DFT results

When GaAl2BP4 (space group Imm2) is calculated with N12, the density of electronic states g(E) within roughly 0.2 eV on either side of the Fermi level is 0.240 states/eV per atom.